DFT results

## Ru(EtCp)2 adsorbed on bare W(110), adsorbed without dissociation, 0.88/nm²
r²SCAN+rVV10 results
remark: partly dissociated, with a bond stretched by over 18%
d_min(Ru_ads-W_surf): 2.50 Å
d_min(C_ads-W_surf): 2.26 Å
d_min(H_ads-W_surf): 2.03 Å
largest Ru-C bond length change upon adsorption: 1.595 Å
maximum adsorption-induced C–C bond length change: 0.104 Å
largest C-H bond length change upon adsorption: 0.094 Å